Mo/Ru(0001) (single adatom, B step, triangular microfacet) by DFT-PBEsol -> energy at the lower step edge relative to the terrace -0.715 eV